Relaxed structures from a DFT study of V on Si's site at the threading edge (a-type) dislocation in SiC (P63mc)

They can include metastable forms and reference structures, such as a clean host or a free molecule. Learned potentials proposed many of the starting structures, and made any amorphous part.

The defect in the dipole's cell (C240Si239V, charge +1), relaxed in r2SCAN:
480
Lattice="13.9724 -16.1839 0.0157 16.7774 16.1839 -0.0009 0 0 10.0766" pbc="T T T"
Si 3.005 -3.273 0.005
Si 8.899 -3.329 0.009
Si 11.847 -3.199 0.008
Si 21.295 -2.898 0.012
Si 9.944 -0.522 0.007
Si 12.959 -0.448 0.008
Si 16.019 -0.395 0.016
Si 26.495 -0.404 0.014
Si 23.318 -0.288 0.044
Si 4.052 2.108 0.011
Si 7.652 2.101 0.024
Si 10.853 2.244 0.005
Si 9.013 4.916 0.002
Si 4.801 -0.775 0.076
Si 7.107 -0.8 0.11
Si 19.174 -0.275 0.084
C 5.954 -3.476 1.848
C 22.645 2.533 1.83
C 19.73 2.575 1.831
C 14.849 -13.967 1.899
C 13.501 -11.275 1.897
C 16.633 -11.313 1.908
C 10.438 -11.245 1.887
C 9.004 -8.588 1.88
C 12.041 -8.603 1.891
C 15.118 -8.591 1.9
C 18.233 -8.566 1.907
C 21.333 -8.533 1.91
C 7.482 -6.009 1.875
C 10.503 -5.959 1.886
C 13.528 -5.905 1.895
C 16.612 -5.849 1.899
C 19.748 -5.731 1.911
C 22.883 -5.727 1.907
C 8.902 -3.36 1.885
C 3.017 -3.269 1.886
C 11.848 -3.223 1.896
C 14.88 -3.169 1.9
C 18.004 -3.068 1.904
C 24.594 -3.057 1.904
C 21.314 -2.906 1.914
C 7.285 -0.753 1.939
C 4.669 -0.686 1.926
C 1.83 -0.496 1.875
C 10.03 -0.542 1.887
C 12.973 -0.458 1.894
C 15.992 -0.403 1.902
C 26.517 -0.408 1.903
C 29.583 -0.445 1.898
C 4.114 2.095 1.897
C 7.515 2.062 1.905
C 10.785 2.217 1.896
C 13.891 2.295 1.888
C 25.512 2.322 1.878
C 28.522 2.252 1.891
C 16.878 2.374 1.872
C 5.824 4.817 1.894
C 8.982 4.892 1.902
C 12.107 4.978 1.893
C 15.167 5.029 1.884
C 24.212 5.044 1.871
C 18.159 5.103 1.871
C 21.185 5.134 1.873
C 22.725 7.648 1.874
C 10.467 7.685 1.894
C 13.564 7.7 1.887
C 16.611 7.714 1.881
C 19.65 7.689 1.875
C 21.197 10.213 1.872
C 18.174 10.327 1.881
C 12.048 10.397 1.888
C 15.134 10.377 1.884
C 16.812 13.029 1.886
C 13.755 13.065 1.887
C 23.389 -0.261 1.951
C 19.06 -0.21 1.953
Si 13.216 -14.861 2.526
Si 11.928 -12.159 2.524
Si 15.023 -12.185 2.523
Si 10.505 -9.486 2.523
Si 13.567 -9.495 2.525
Si 16.671 -9.496 2.526
Si 19.79 -9.507 2.526
Si 9.001 -6.854 2.522
Si 5.946 -6.819 2.519
Si 12.027 -6.836 2.524
Si 15.089 -6.79 2.525
Si 18.206 -6.718 2.527
Si 21.319 -6.671 2.529
Si 4.445 -4.253 2.514
Si 7.451 -4.294 2.515
Si 10.416 -4.209 2.522
Si 13.403 -4.121 2.525
Si 16.495 -4.045 2.525
Si 26.126 -3.995 2.531
Si 19.699 -3.857 2.531
Si 22.932 -3.878 2.537
Si 5.97 -1.777 2.51
Si 8.72 -1.614 2.522
Si 3.185 -1.508 2.532
Si 11.566 -1.438 2.521
Si 14.558 -1.382 2.517
Si 17.675 -1.278 2.51
Si 24.877 -1.284 2.539
Si 27.993 -1.345 2.53
Si 5.729 0.964 2.469
Si 9.291 1.183 2.506
Si 2.376 1.252 2.505
Si 12.444 1.319 2.515
Si 15.482 1.38 2.511
Si 26.936 1.362 2.524
Si 18.428 1.492 2.488
Si 23.961 1.477 2.518
Si 4.215 3.912 2.501
Si 7.426 3.897 2.502
Si 10.597 4.022 2.512
Si 13.686 4.088 2.515
Si 16.708 4.147 2.51
Si 25.664 4.086 2.518
Si 19.683 4.284 2.513
Si 22.679 4.254 2.514
Si 8.929 6.729 2.516
Si 12.034 6.784 2.517
Si 15.102 6.807 2.517
Si 18.129 6.84 2.516
Si 21.182 6.849 2.517
Si 24.241 6.775 2.517
Si 19.663 9.413 2.518
Si 10.471 9.512 2.516
Si 13.582 9.488 2.517
Si 16.637 9.47 2.518
Si 15.251 12.148 2.517
Si 18.263 12.077 2.52
Si 17.058 14.803 2.515
Si 21.173 1.803 2.552
V 21.533 -0.944 2.655
C 5.951 -1.866 4.327
C 21.18 1.719 4.309
C 13.265 -14.867 4.425
C 11.947 -12.169 4.419
C 15.04 -12.188 4.424
C 10.509 -9.499 4.414
C 13.574 -9.502 4.421
C 16.677 -9.497 4.428
C 19.793 -9.519 4.435
C 9.001 -6.871 4.404
C 5.942 -6.833 4.399
C 12.025 -6.85 4.415
C 15.086 -6.797 4.425
C 18.21 -6.72 4.434
C 21.322 -6.68 4.437
C 4.439 -4.283 4.386
C 7.451 -4.327 4.39
C 10.411 -4.237 4.405
C 13.383 -4.137 4.419
C 16.48 -4.055 4.43
C 26.151 -4.009 4.433
C 22.958 -3.914 4.447
C 19.711 -3.837 4.443
C 8.745 -1.692 4.402
C 3.228 -1.531 4.407
C 11.52 -1.466 4.416
C 14.49 -1.409 4.414
C 28.054 -1.359 4.424
C 17.561 -1.331 4.401
C 24.968 -1.307 4.422
C 21.883 -1.2 4.383
C 5.668 1.05 4.415
C 9.264 1.18 4.423
C 2.413 1.256 4.416
C 12.389 1.308 4.421
C 26.985 1.348 4.418
C 15.418 1.371 4.416
C 24.007 1.439 4.404
C 18.333 1.534 4.4
C 4.218 3.921 4.411
C 7.415 3.871 4.416
C 10.581 4.01 4.416
C 13.664 4.074 4.416
C 16.685 4.141 4.409
C 25.674 4.066 4.413
C 19.676 4.247 4.393
C 22.681 4.219 4.392
C 8.922 6.714 4.419
C 12.028 6.772 4.417
C 15.096 6.796 4.411
C 18.127 6.822 4.4
C 21.178 6.831 4.395
C 24.239 6.761 4.402
C 19.66 9.398 4.396
C 10.475 9.497 4.421
C 13.59 9.478 4.414
C 16.644 9.459 4.405
C 15.277 12.136 4.409
C 18.281 12.064 4.399
C 17.112 14.786 4.411
Si 14.883 -13.973 5.047
Si 10.452 -11.256 5.044
Si 13.516 -11.283 5.044
Si 16.639 -11.318 5.041
Si 9.004 -8.599 5.042
Si 12.042 -8.614 5.043
Si 15.117 -8.599 5.044
Si 18.234 -8.578 5.046
Si 21.331 -8.55 5.048
Si 7.477 -6.029 5.041
Si 10.495 -5.978 5.043
Si 13.515 -5.919 5.044
Si 16.601 -5.862 5.047
Si 19.751 -5.747 5.048
Si 5.949 -3.522 5.045
Si 8.889 -3.417 5.048
Si 3.043 -3.285 5.034
Si 11.815 -3.242 5.043
Si 14.842 -3.186 5.045
Si 4.784 -0.705 5.001
Si 26.605 -0.417 5.048
Si 23.542 -0.301 5.019
Si 7.5 2.018 5.039
Si 4.113 2.108 5.022
Si 10.75 2.211 5.04
Si 28.562 2.242 5.047
Si 13.837 2.286 5.045
Si 25.548 2.301 5.049
Si 19.736 2.516 5.042
Si 22.648 2.476 5.033
Si 5.822 4.804 5.031
Si 8.969 4.867 5.029
Si 12.091 4.966 5.036
Si 15.146 5.025 5.039
Si 24.216 5.03 5.041
Si 18.154 5.09 5.039
Si 21.184 5.111 5.029
Si 22.72 7.636 5.037
Si 10.466 7.666 5.034
Si 13.563 7.691 5.036
Si 16.613 7.706 5.036
Si 19.651 7.679 5.036
Si 21.195 10.198 5.038
Si 18.185 10.319 5.035
Si 12.064 10.384 5.036
Si 15.149 10.368 5.036
Si 16.847 13.02 5.035
Si 13.796 13.056 5.035
Si 22.897 -5.758 5.051
Si 17.978 -3.089 5.055
Si 24.642 -3.074 5.056
Si 21.384 -2.962 5.056
Si 7.257 -1.013 5.095
Si 9.953 -0.56 5.065
Si 1.911 -0.505 5.056
Si 12.886 -0.47 5.05
Si 29.656 -0.453 5.053
Si 15.845 -0.388 5.056
Si 18.613 -0.102 5.126
Si 16.803 2.395 5.055
C 14.868 -13.968 6.941
C 13.507 -11.271 6.933
C 16.63 -11.309 6.936
C 10.444 -11.245 6.929
C 9.007 -8.576 6.921
C 12.041 -8.596 6.93
C 15.116 -8.588 6.937
C 18.234 -8.577 6.945
C 21.333 -8.545 6.947
C 7.483 -5.998 6.914
C 10.493 -5.945 6.924
C 13.519 -5.899 6.934
C 16.61 -5.852 6.943
C 19.748 -5.742 6.947
C 5.95 -3.499 6.906
C 3.037 -3.281 6.903
C 8.867 -3.348 6.914
C 11.812 -3.218 6.927
C 14.856 -3.167 6.935
C 17.995 -3.077 6.946
C 5.128 -0.784 6.875
C 6.767 -0.807 6.89
C 2.033 -0.51 6.938
C 9.803 -0.547 6.942
C 12.866 -0.466 6.935
C 29.676 -0.451 6.941
C 15.905 -0.411 6.936
C 26.596 -0.418 6.938
C 18.94 -0.318 6.897
C 23.544 -0.333 6.898
C 4.11 2.113 6.926
C 7.587 2.092 6.937
C 10.797 2.231 6.936
C 28.546 2.248 6.936
C 13.878 2.294 6.935
C 25.526 2.304 6.932
C 16.869 2.36 6.935
C 22.638 2.547 6.889
C 19.75 2.567 6.896
C 5.832 4.798 6.933
C 8.996 4.903 6.925
C 12.111 4.987 6.928
C 15.168 5.031 6.926
C 18.164 5.112 6.914
C 24.212 5.06 6.915
C 21.185 5.171 6.894
C 10.469 7.687 6.93
C 13.567 7.705 6.927
C 16.615 7.723 6.919
C 19.648 7.708 6.91
C 22.725 7.67 6.912
C 21.195 10.222 6.911
C 18.18 10.336 6.914
C 12.051 10.4 6.93
C 15.144 10.384 6.923
C 16.843 13.032 6.919
C 13.775 13.067 6.924
C 22.876 -5.729 6.951
C 24.592 -3.059 6.95
C 21.299 -2.861 6.951
Si 4.575 -2.493 7.545
Si 22.335 0.852 7.539
Si 21.202 3.481 7.542
Si 16.525 -13.111 7.57
Si 13.362 -13.048 7.568
Si 11.995 -10.367 7.564
Si 15.085 -10.391 7.565
Si 18.23 -10.433 7.567
Si 8.972 -10.308 7.562
Si 7.491 -7.71 7.561
Si 10.524 -7.7 7.563
Si 13.567 -7.691 7.564
Si 16.66 -7.675 7.566
Si 19.775 -7.615 7.568
Si 22.875 -7.585 7.572
Si 5.955 -5.181 7.562
Si 8.96 -5.093 7.566
Si 11.965 -5.003 7.563
Si 15.019 -4.969 7.565
Si 18.127 -4.895 7.567
Si 24.486 -4.861 7.569
Si 21.305 -4.778 7.571
Si 7.337 -2.544 7.569
Si 10.241 -2.328 7.564
Si 13.25 -2.257 7.563
Si 16.321 -2.207 7.567
Si 26.254 -2.19 7.569
Si 19.503 -2.084 7.561
Si 23.069 -2.075 7.569
Si 3.754 0.34 7.567
Si 8.084 0.338 7.587
Si 0.56 0.446 7.56
Si 11.228 0.454 7.571
Si 14.282 0.516 7.574
Si 25.16 0.542 7.569
Si 28.21 0.481 7.571
Si 17.276 0.605 7.595
Si 20.116 0.889 7.554
Si 5.841 2.927 7.57
Si 9.126 3.094 7.559
Si 12.278 3.196 7.563
Si 27.083 3.177 7.567
Si 15.318 3.259 7.57
Si 24.141 3.332 7.554
Si 18.258 3.387 7.557
Si 7.389 5.775 7.555
Si 10.521 5.865 7.556
Si 13.615 5.92 7.558
Si 16.645 5.974 7.558
Si 19.662 5.995 7.556
Si 22.72 5.96 7.557
Si 21.189 8.512 7.557
Si 12.02 8.6 7.556
Si 15.098 8.614 7.556
Si 18.143 8.594 7.555
Si 19.726 11.159 7.555
Si 13.632 11.287 7.554
Si 16.702 11.263 7.554
Si 18.42 13.901 7.554
Si 15.378 13.96 7.553
C 8.96 -10.303 9.442
C 7.493 -7.695 9.44
C 5.959 -5.151 9.433
C 8.978 -5.075 9.449
C 4.518 -2.479 9.427
C 7.396 -2.501 9.435
C 3.563 0.369 9.435
C 8.284 0.378 9.443
C 20.409 0.882 9.436
C 22.038 0.864 9.428
C 24.109 3.335 9.42
C 18.297 3.387 9.42
C 21.203 3.528 9.406
C 16.659 5.977 9.442
C 19.666 6.01 9.434
C 22.723 5.976 9.433
C 21.194 8.523 9.438
C 15.097 8.621 9.448
C 18.139 8.6 9.442
C 19.712 11.165 9.444
C 16.684 11.273 9.448
C 18.369 13.913 9.445
C 15.327 13.969 9.448
C 14.43 -15.725 9.46
C 16.494 -13.101 9.472
C 13.322 -13.038 9.462
C 11.981 -10.358 9.456
C 15.074 -10.382 9.466
C 18.23 -10.431 9.474
C 10.526 -7.691 9.45
C 13.57 -7.678 9.46
C 16.665 -7.665 9.468
C 19.774 -7.6 9.474
C 22.876 -7.574 9.476
C 11.983 -4.985 9.457
C 15.039 -4.952 9.463
C 18.142 -4.877 9.468
C 24.47 -4.85 9.47
C 21.305 -4.767 9.476
C 10.295 -2.303 9.453
C 13.306 -2.238 9.46
C 16.378 -2.186 9.466
C 26.201 -2.183 9.468
C 19.562 -2.062 9.477
C 23.008 -2.074 9.479
C 11.345 0.476 9.452
C 14.393 0.529 9.461
C 28.12 0.49 9.463
C 17.456 0.598 9.469
C 25.019 0.551 9.47
C 5.847 2.887 9.467
C 9.162 3.112 9.466
C 12.324 3.211 9.459
C 27.042 3.188 9.451
C 15.37 3.27 9.45
C 7.392 5.78 9.462
C 10.534 5.878 9.46
C 13.632 5.93 9.452
C 12.019 8.61 9.454
C 13.613 11.296 9.45
Si 22.583 2.546 10.045
Si 19.818 2.566 10.047
Si 14.818 -13.962 10.086
Si 13.487 -11.264 10.084
Si 16.614 -11.304 10.087
Si 10.426 -11.233 10.08
Si 9.001 -8.566 10.079
Si 12.037 -8.587 10.081
Si 15.112 -8.581 10.083
Si 18.232 -8.574 10.085
Si 21.333 -8.538 10.088
Si 7.484 -5.974 10.08
Si 10.502 -5.936 10.081
Si 13.529 -5.887 10.082
Si 16.618 -5.842 10.082
Si 19.747 -5.744 10.087
Si 22.878 -5.727 10.085
Si 5.95 -3.434 10.063
Si 14.89 -3.151 10.083
Si 18.026 -3.058 10.081
Si 24.566 -3.045 10.084
Si 1.901 -0.498 10.069
Si 29.591 -0.441 10.088
Si 13.936 2.308 10.08
Si 25.472 2.322 10.076
Si 28.496 2.257 10.083
Si 16.937 2.376 10.073
Si 5.832 4.796 10.071
Si 12.132 4.999 10.077
Si 15.189 5.045 10.075
Si 18.187 5.119 10.07
Si 24.197 5.063 10.071
Si 21.19 5.194 10.077
Si 10.476 7.696 10.074
Si 13.572 7.716 10.074
Si 16.619 7.73 10.074
Si 19.652 7.724 10.075
Si 22.729 7.684 10.076
Si 21.2 10.244 10.076
Si 18.17 10.342 10.076
Si 12.043 10.411 10.071
Si 15.134 10.393 10.074
Si 16.808 13.044 10.076
Si 13.742 13.079 10.073

The defect in the dipole's cell (C240Si239V, charge +1), relaxed in r2SCAN:
480
Lattice="13.9724 -16.1839 0.0157 16.7774 16.1839 -0.0009 0 0 10.0766" pbc="T T T"
Si 19.755 -5.748 0.012
Si 3.01 -3.267 0.006
Si 8.909 -3.332 0.008
Si 11.86 -3.202 0.007
Si 9.959 -0.527 0.007
Si 26.483 -0.411 0.015
Si 23.313 -0.301 0.028
Si 4.045 2.109 0.011
Si 7.654 2.095 0.023
Si 9.013 4.909 0.002
Si 16.809 13.047 0
Si 4.812 -0.77 0.076
Si 7.121 -0.803 0.111
Si 19.178 -0.257 0.055
C 5.962 -3.47 1.85
C 19.715 2.608 1.828
C 14.834 -13.966 1.901
C 10.419 -11.256 1.891
C 13.49 -11.276 1.9
C 16.624 -11.311 1.909
C 8.997 -8.595 1.883
C 12.037 -8.608 1.894
C 15.118 -8.587 1.902
C 18.235 -8.565 1.908
C 21.334 -8.542 1.91
C 7.486 -6.009 1.876
C 10.508 -5.966 1.887
C 13.536 -5.905 1.896
C 16.625 -5.84 1.902
C 22.893 -5.753 1.907
C 19.762 -5.73 1.913
C 8.917 -3.37 1.883
C 3.024 -3.261 1.887
C 11.864 -3.227 1.895
C 14.9 -3.165 1.896
C 18.038 -3.052 1.903
C 24.602 -3.078 1.904
C 21.366 -2.927 1.902
C 7.313 -0.766 1.934
C 4.683 -0.677 1.927
C 1.831 -0.492 1.876
C 10.05 -0.549 1.887
C 12.995 -0.46 1.891
C 16.017 -0.392 1.894
C 26.496 -0.418 1.907
C 29.573 -0.446 1.901
C 23.356 -0.319 1.928
C 19.02 -0.137 1.907
C 4.098 2.101 1.897
C 7.506 2.056 1.904
C 10.785 2.209 1.893
C 28.498 2.247 1.895
C 13.893 2.295 1.881
C 25.469 2.297 1.887
C 16.862 2.395 1.861
C 22.588 2.495 1.858
C 5.819 4.815 1.895
C 8.98 4.884 1.902
C 12.107 4.972 1.891
C 15.16 5.036 1.879
C 24.191 5.029 1.877
C 18.146 5.123 1.867
C 21.179 5.143 1.876
C 10.469 7.673 1.893
C 13.563 7.699 1.886
C 16.607 7.725 1.88
C 19.649 7.698 1.877
C 22.724 7.651 1.876
C 21.201 10.219 1.874
C 18.176 10.335 1.882
C 12.052 10.388 1.889
C 15.134 10.381 1.885
C 16.814 13.034 1.887
C 13.755 13.063 1.888
Si 13.198 -14.861 2.529
Si 11.913 -12.164 2.527
Si 15.012 -12.184 2.526
Si 10.497 -9.494 2.526
Si 13.564 -9.495 2.527
Si 16.669 -9.494 2.528
Si 19.789 -9.512 2.527
Si 9.003 -6.859 2.523
Si 5.949 -6.815 2.521
Si 12.033 -6.839 2.525
Si 15.098 -6.784 2.526
Si 18.215 -6.716 2.529
Si 21.326 -6.684 2.533
Si 7.46 -4.293 2.515
Si 4.452 -4.245 2.514
Si 10.43 -4.215 2.522
Si 13.421 -4.119 2.524
Si 16.519 -4.029 2.525
Si 26.134 -4.006 2.534
Si 19.719 -3.862 2.541
Si 22.966 -3.932 2.54
Si 5.987 -1.768 2.51
Si 8.742 -1.626 2.52
Si 3.193 -1.499 2.534
Si 11.589 -1.442 2.52
Si 14.587 -1.378 2.519
Si 17.703 -1.26 2.519
Si 24.869 -1.309 2.545
Si 27.982 -1.348 2.534
Si 5.699 0.985 2.474
Si 9.29 1.169 2.505
Si 2.362 1.257 2.507
Si 12.45 1.315 2.512
Si 15.484 1.385 2.509
Si 23.911 1.444 2.541
Si 26.908 1.354 2.531
Si 18.408 1.545 2.487
Si 4.206 3.916 2.503
Si 7.421 3.893 2.501
Si 10.597 4.014 2.51
Si 13.686 4.087 2.512
Si 25.641 4.069 2.525
Si 16.699 4.163 2.507
Si 22.655 4.242 2.526
Si 19.666 4.318 2.514
Si 8.93 6.72 2.517
Si 12.036 6.776 2.516
Si 15.101 6.812 2.515
Si 24.232 6.767 2.522
Si 18.123 6.856 2.516
Si 21.181 6.859 2.521
Si 19.665 9.423 2.52
Si 10.48 9.494 2.518
Si 13.586 9.486 2.517
Si 16.638 9.479 2.518
Si 18.268 12.085 2.521
Si 15.254 12.151 2.519
Si 17.054 14.807 2.517
Si 21.747 -1.208 2.649
Si 21.104 1.843 2.627
C 5.965 -1.857 4.327
C 13.245 -14.866 4.428
C 11.934 -12.172 4.423
C 15.031 -12.187 4.426
C 10.504 -9.505 4.417
C 13.574 -9.499 4.423
C 16.676 -9.495 4.43
C 19.793 -9.523 4.436
C 9.004 -6.874 4.406
C 12.034 -6.85 4.417
C 5.945 -6.828 4.401
C 15.1 -6.783 4.427
C 18.219 -6.719 4.436
C 21.329 -6.691 4.439
C 4.446 -4.274 4.387
C 7.461 -4.325 4.391
C 10.428 -4.241 4.405
C 13.406 -4.13 4.419
C 16.516 -4.016 4.431
C 26.15 -4.011 4.435
C 19.734 -3.851 4.447
C 8.769 -1.702 4.401
C 3.235 -1.521 4.409
C 11.551 -1.468 4.415
C 14.552 -1.394 4.414
C 28.03 -1.357 4.427
C 24.903 -1.31 4.429
C 17.69 -1.235 4.411
C 5.649 1.062 4.417
C 9.269 1.172 4.422
C 2.4 1.261 4.418
C 12.401 1.304 4.417
C 26.952 1.343 4.423
C 15.432 1.367 4.407
C 23.946 1.417 4.418
C 18.338 1.542 4.395
C 21.083 1.623 4.379
C 4.21 3.925 4.413
C 7.413 3.866 4.416
C 10.583 4.003 4.415
C 13.667 4.071 4.412
C 16.684 4.147 4.404
C 25.652 4.054 4.418
C 22.651 4.199 4.403
C 19.654 4.293 4.392
C 8.924 6.706 4.419
C 12.032 6.765 4.416
C 15.097 6.8 4.41
C 18.118 6.845 4.4
C 21.176 6.842 4.398
C 24.231 6.752 4.407
C 19.663 9.409 4.397
C 10.481 9.485 4.422
C 13.592 9.478 4.414
C 16.644 9.471 4.406
C 15.276 12.142 4.411
C 18.285 12.074 4.4
C 17.105 14.792 4.413
C 22.963 -3.934 4.45
C 21.673 -1.167 4.466
V 19.282 -0.154 4.9
Si 14.868 -13.972 5.049
Si 10.435 -11.264 5.047
Si 13.506 -11.283 5.046
Si 16.632 -11.316 5.042
Si 8.998 -8.605 5.044
Si 12.041 -8.616 5.045
Si 15.121 -8.592 5.045
Si 18.235 -8.579 5.047
Si 21.334 -8.558 5.049
Si 7.482 -6.028 5.042
Si 10.502 -5.982 5.044
Si 13.526 -5.913 5.045
Si 16.622 -5.844 5.048
Si 19.763 -5.752 5.049
Si 5.958 -3.517 5.045
Si 8.905 -3.424 5.048
Si 3.049 -3.276 5.035
Si 11.834 -3.244 5.042
Si 14.869 -3.17 5.043
Si 4.796 -0.695 5.002
Si 12.928 -0.472 5.044
Si 15.961 -0.386 5.036
Si 26.565 -0.423 5.05
Si 23.421 -0.329 5.037
Si 7.497 2.013 5.04
Si 4.101 2.113 5.024
Si 10.757 2.204 5.038
Si 13.851 2.282 5.04
Si 16.817 2.385 5.043
Si 22.573 2.447 5.04
Si 19.711 2.571 5.035
Si 5.818 4.801 5.032
Si 8.97 4.859 5.028
Si 12.094 4.96 5.033
Si 15.146 5.026 5.035
Si 24.192 5.016 5.045
Si 18.139 5.115 5.038
Si 21.174 5.124 5.034
Si 22.719 7.641 5.04
Si 10.47 7.657 5.034
Si 13.563 7.691 5.035
Si 16.608 7.719 5.036
Si 19.648 7.69 5.036
Si 21.199 10.206 5.039
Si 18.186 10.329 5.035
Si 12.065 10.38 5.037
Si 15.149 10.375 5.037
Si 16.847 13.025 5.037
Si 13.791 13.057 5.037
Si 22.904 -5.77 5.054
Si 18.038 -3.05 5.056
Si 24.632 -3.084 5.057
Si 21.393 -2.951 5.068
Si 7.282 -1.027 5.099
Si 9.977 -0.565 5.063
Si 1.91 -0.501 5.057
Si 29.641 -0.452 5.055
Si 28.538 2.239 5.05
Si 25.504 2.285 5.054
C 18.98 -0.322 6.805
C 14.857 -13.968 6.943
C 10.432 -11.251 6.933
C 13.498 -11.272 6.936
C 16.624 -11.309 6.938
C 9.004 -8.579 6.924
C 12.039 -8.598 6.932
C 15.117 -8.585 6.938
C 18.235 -8.579 6.946
C 21.335 -8.554 6.948
C 7.487 -5.996 6.916
C 10.499 -5.948 6.925
C 13.527 -5.898 6.934
C 16.622 -5.844 6.943
C 19.756 -5.749 6.949
C 5.957 -3.496 6.906
C 8.878 -3.351 6.914
C 3.042 -3.275 6.904
C 11.826 -3.22 6.926
C 14.877 -3.165 6.934
C 18.024 -3.064 6.947
C 5.137 -0.781 6.875
C 6.78 -0.807 6.888
C 9.821 -0.552 6.94
C 2.031 -0.507 6.939
C 12.894 -0.47 6.93
C 29.666 -0.452 6.943
C 15.946 -0.418 6.917
C 26.58 -0.424 6.939
C 23.522 -0.344 6.915
C 4.103 2.115 6.928
C 7.589 2.088 6.937
C 10.805 2.225 6.933
C 28.529 2.244 6.939
C 13.888 2.29 6.929
C 25.505 2.296 6.937
C 16.876 2.364 6.923
C 22.62 2.547 6.897
C 19.741 2.594 6.895
C 5.83 4.794 6.933
C 8.998 4.897 6.924
C 12.114 4.982 6.925
C 15.168 5.033 6.922
C 18.156 5.127 6.913
C 24.201 5.055 6.921
C 21.179 5.181 6.899
C 10.472 7.678 6.93
C 13.568 7.704 6.926
C 16.612 7.732 6.918
C 19.646 7.717 6.911
C 22.723 7.675 6.915
C 21.198 10.228 6.912
C 18.182 10.343 6.915
C 12.053 10.396 6.931
C 15.144 10.388 6.923
C 16.844 13.036 6.92
C 13.773 13.066 6.926
C 22.882 -5.744 6.954
C 24.592 -3.069 6.952
C 21.317 -2.897 6.968
Si 4.583 -2.489 7.546
Si 17.32 0.605 7.538
Si 20.119 0.907 7.524
Si 21.194 3.492 7.55
Si 13.348 -13.05 7.57
Si 16.516 -13.112 7.571
Si 11.986 -10.37 7.566
Si 15.079 -10.391 7.566
Si 18.227 -10.436 7.569
Si 8.961 -10.312 7.565
Si 7.49 -7.709 7.563
Si 10.522 -7.703 7.565
Si 13.567 -7.69 7.565
Si 16.664 -7.672 7.567
Si 19.777 -7.62 7.569
Si 5.959 -5.178 7.563
Si 8.967 -5.095 7.567
Si 11.972 -5.005 7.563
Si 15.029 -4.965 7.564
Si 18.143 -4.891 7.567
Si 24.488 -4.871 7.57
Si 21.316 -4.793 7.576
Si 7.348 -2.546 7.569
Si 10.255 -2.332 7.564
Si 13.269 -2.26 7.561
Si 16.346 -2.2 7.56
Si 26.249 -2.197 7.57
Si 19.551 -2.096 7.552
Si 23.07 -2.091 7.573
Si 3.756 0.341 7.567
Si 8.098 0.336 7.586
Si 0.553 0.445 7.561
Si 11.247 0.449 7.568
Si 14.314 0.512 7.562
Si 25.139 0.53 7.57
Si 28.196 0.477 7.572
Si 22.328 0.854 7.555
Si 5.838 2.924 7.57
Si 9.13 3.089 7.558
Si 12.285 3.19 7.559
Si 27.063 3.17 7.57
Si 15.323 3.26 7.56
Si 24.123 3.327 7.56
Si 18.25 3.402 7.554
Si 7.389 5.768 7.555
Si 10.523 5.857 7.554
Si 13.615 5.918 7.555
Si 16.639 5.984 7.556
Si 19.657 6.005 7.557
Si 22.714 5.964 7.561
Si 21.189 8.518 7.558
Si 8.906 8.587 7.556
Si 12.021 8.595 7.555
Si 15.096 8.618 7.556
Si 18.141 8.602 7.555
Si 19.729 11.166 7.556
Si 13.632 11.287 7.555
Si 16.702 11.268 7.555
Si 18.422 13.905 7.555
Si 15.376 13.96 7.555
C 8.948 -10.308 9.447
C 7.492 -7.694 9.442
C 5.963 -5.148 9.434
C 8.984 -5.078 9.449
C 4.525 -2.475 9.429
C 7.406 -2.504 9.434
C 3.565 0.368 9.436
C 8.298 0.374 9.442
C 11.36 0.471 9.45
C 17.474 0.602 9.432
C 20.406 0.897 9.422
C 22.028 0.86 9.436
C 15.372 3.273 9.441
C 24.088 3.327 9.433
C 18.292 3.401 9.417
C 21.199 3.537 9.413
C 13.63 5.929 9.449
C 16.653 5.987 9.439
C 19.661 6.019 9.435
C 22.717 5.98 9.437
C 21.194 8.528 9.439
C 15.094 8.625 9.447
C 18.137 8.607 9.443
C 19.715 11.17 9.445
C 16.685 11.277 9.449
C 18.371 13.915 9.446
C 15.327 13.968 9.45
C 14.425 -15.727 9.462
C 16.485 -13.102 9.474
C 13.308 -13.041 9.465
C 11.97 -10.362 9.459
C 15.067 -10.383 9.468
C 18.227 -10.434 9.475
C 10.523 -7.695 9.452
C 13.568 -7.68 9.462
C 16.667 -7.663 9.469
C 19.777 -7.604 9.476
C 22.878 -7.586 9.476
C 11.989 -4.989 9.458
C 15.047 -4.952 9.462
C 18.154 -4.873 9.47
C 24.473 -4.861 9.471
C 21.314 -4.779 9.481
C 10.307 -2.308 9.453
C 13.32 -2.242 9.457
C 16.397 -2.186 9.462
C 26.199 -2.189 9.469
C 19.587 -2.054 9.477
C 23.015 -2.089 9.477
C 14.412 0.526 9.453
C 25.004 0.541 9.472
C 28.108 0.484 9.466
C 5.843 2.884 9.468
C 9.165 3.106 9.466
C 12.329 3.206 9.455
C 27.022 3.18 9.456
C 7.391 5.773 9.462
C 10.535 5.87 9.459
C 12.019 8.605 9.454
C 13.613 11.295 9.451
Si 19.811 2.581 10.042
Si 14.806 -13.963 10.088
Si 13.477 -11.266 10.086
Si 16.607 -11.305 10.088
Si 10.412 -11.24 10.084
Si 8.997 -8.57 10.081
Si 12.033 -8.591 10.083
Si 15.111 -8.58 10.085
Si 18.233 -8.575 10.086
Si 21.334 -8.547 10.088
Si 7.487 -5.974 10.081
Si 10.506 -5.94 10.082
Si 13.535 -5.887 10.082
Si 16.626 -5.838 10.083
Si 22.884 -5.743 10.084
Si 5.958 -3.432 10.064
Si 14.906 -3.149 10.08
Si 18.044 -3.051 10.077
Si 24.571 -3.057 10.084
Si 21.323 -2.916 10.072
Si 1.901 -0.496 10.069
Si 12.978 -0.451 10.081
Si 16.043 -0.391 10.076
Si 29.584 -0.443 10.09
Si 10.858 2.238 10.079
Si 13.943 2.305 10.073
Si 25.451 2.31 10.082
Si 28.479 2.252 10.086
Si 16.939 2.379 10.056
Si 22.56 2.54 10.062
Si 5.829 4.792 10.072
Si 12.134 4.994 10.075
Si 15.187 5.048 10.071
Si 18.179 5.132 10.068
Si 24.184 5.057 10.076
Si 21.184 5.203 10.081
Si 10.478 7.686 10.073
Si 13.572 7.714 10.073
Si 16.617 7.737 10.074
Si 19.651 7.732 10.077
Si 22.728 7.688 10.078
Si 21.202 10.25 10.078
Si 18.172 10.349 10.077
Si 12.046 10.404 10.072
Si 15.134 10.396 10.074
Si 13.742 13.077 10.074
